Simulation summary

formula  space group  case  theory  remark  result  lab value
CoPtCu2  P4mm  (110) surface, 7.5 Å film  HISS  -  work function 4.60 eV  -
1T-hafnium disulfide  P$\bar{3}$m1  Li substituting for Hf, 1 of 9 replaced  r2SCAN  doubtful: the moment doesn't fit the electron count, so bands are partly filled on this k-mesh  calculated widest gap in the density of states around E$_F$ 1.232 eV; calculated energy of the lowest unoccupied state relative to the highest occupied state 0.000 eV  undoped HfS2 (P-3m1): band gap 1.96 eV
Au3 Cu1  C2/m  Pt substituting for Au (site 2 of 3), 1 of 24 replaced  HISS  -  mean density of states in a window of roughly ±0.4 eV centred on E$_F$ 0.218 states/eV per atom  -
Ru4 Sc3 V1  P4/mmm  (1 1 0) surface, 6.6-Å-thick slab  r²SCAN+SOC  -  mean density of states in a window of roughly ±0.2 eV centred on E$_F$ 0.889 states/eV per atom  -
Ta1 Te5  Cmcm  -  r²SCAN+D3(BJ)-ATM  doubtful: it includes the strain energy of another functional's geometry  heat of formation -0.18 eV/atom  -
Al4 As3 Ga2 P3  P3m1  Mg substituting for Al (site 4 of 4), 1 of 16 replaced  r2SCAN  -  lattice constant a 3.933 Å; c-axis lattice parameter 19.51 Å; average bond length at the dopant site (4 nearest neighbors) 2.490 Å; change in cell volume per atom 0.694 %  -
K2NiF4-type Ca2SiO4  I4/mmm  Mo substituting for Si, 1 in 5  AK13  -  total spin magnetic moment of the cell 2 Bohr magnetons; largest local magnetic moment (spin contribution) 1.728 Bohr magnetons  -
Ga3 V5  I$\bar{4}$m2  (1 0 0) surface, 5.5-Å-thick slab  r2SCAN  -  E$_{surf}$ 2.39 J/m²  -
Mo3 Se8 V1  Pmm2  S substituting for Se (site 2 of 4), S doping level: 6.25%  LDA  -  mean density of states in a window of roughly ±0.4 eV centred on E$_F$ 0.346 states/eV per atom  -
Cs3 P1 S3  R3m  neutral Li in an interstitial position, pure-element reservoirs, 56-atom supercell  r2SCAN  -  formation energy 0.26 eV  -
Al4 Co2 Nb1 Ru3  P4mm  -  MACE-MPA-0 (machine-learned potential)  -  mean atomic volume 13.5 Å³/atom  -
ordered InP$_{0.8}$As$_{0.2}$  C2/m  neutral In vacancy (site 1 of 3), 30-site supercell  r2SCAN  -  mean outward NN displacement Δr around the defect 0.116 Å; max. displacement of host atoms 0.144 Å  -
CuRuBr6  C2/m  sheet, 2 layers  LDA  -  total magnetic moment per atom 0.18 Bohr magnetons per atom  -
WMo4Se10  Cm  sheet, 1 layer  LDA  -  electron affinity (EA) 4.16 eV  -
zinc germanium nitride (ZnGeN$_2$)  R3m  (11$\bar{2}$0) surface, 8.0-Å-thick slab  r2SCAN  -  E$_{surf}$ 1.35 J/m²  -
La2Au2Al  P4/mbm  (101) surface, 10.8 Å film  r2SCAN  -  work function 2.79 eV  -
La2Pd2Pt2AgGa3  I212121  -  PBEsol  -  mean density of states in a window of roughly ±0.4 eV centred on E$_F$ 0.581 states/eV per atom; energy relative to the composition-weighted average of La$_2$Pd$_4$AgGa$_3$ and La$_2$Pt$_4$AgGa$_3$ in their P$\bar{4}$m2 forms -4.514 meV atom⁻¹  -
Y3Cu2Ga9  C2/m  Pb substituting for Ga (6-fold site), 1 in 18  PBEsol  -  mean density of states in a window of roughly ±0.4 eV centred on E$_F$ 0.310 states/eV per atom  -
ordered In$_{0.5}$Al$_{0.5}$S  C2/m  I substituting for S (2-fold site), 1 of 16 replaced  r²SCAN+SOC  doubtful: it includes the strain energy of another functional's geometry  substitution energy E$_{sub}$ 1.05 eV  -
Fe1 Ru1 Sc1 Zr1  F$\bar{4}$3m  Ta substituting for Zr, 1 of 8 replaced  HSE06  doubtful  mean density of states in a window of roughly ±0.4 eV centred on E$_F$ 0.363 states/eV per atom  -
As1 S2  C2  freestanding sheet, thickness 1 layer  r²SCAN+D3(BJ)-ATM  -  electron effective mass m* 1.15 mₑ  -
TiMo2SiC4  P3m1  -  r²SCAN+D3(BJ)-ATM  -  mean density of states in a window of roughly ±0.4 eV centred on E$_F$ 0.269 states/eV per atom  -
O4 V2 Zn1  I4$_1$/amd  Ru substituting for vanadium, 1 of 8 replaced  GAM  doubtful: it includes the strain energy of another functional's geometry  substitution energy E$_{sub}$ 3.52 eV  -
Zr2PtNi2  P4/mbm  (100) surface, 3.4 Å film  HSE06  doubtful: it includes the strain energy of another functional's geometry  E$_{surf}$ 2.16 J/m²  -
SnGeSi4  I-4m2  (100) surface, 4.0 Å film, hydrogen-capped  optPBE-vdW  -  calculated smallest direct gap 1.612 eV  -
Ca1 Ga1 In6  P4/mmm  neutral Ga vacancy, 32-site supercell  r2SCAN  -  mean outward NN displacement Δr around the defect -0.041 Å; max. displacement of host atoms 0.085 Å  -
Ag1 Ca1 Zn4  F$\bar{4}$3m  Sr substituting for Ca, 1 of 4 replaced  optPBE-vdW  doubtful: it includes the strain energy of another functional's geometry  substitution energy E$_{sub}$ 0.25 eV  -
Bi3AsTe3  P21/m  (010) surface, 6.5 Å film  PBEsol  -  calculated band gap E$_g$ 0.00 eV  -
Al6 Ir5 Rh1  Cmmm  (0 1 0) surface, 6.3-Å-thick slab  HSE06  -  calculated band gap E$_g$ 0.00 eV  -
Pt3 Rh1 Ru4  P4mm  (1 1 0) surface, 9.5-Å-thick slab  HISS  -  calculated band gap E$_g$ 0.00 eV  -
Hg1 Mg1 S4 Zn2  R3m  -  HSE06  -  calculated smallest direct gap 2.002 eV  -
SrOs2O6  P-31m  (10-11) surface, 6.8 Å film  PBEsol  -  E$_{surf}$ 0.77 J/m²  -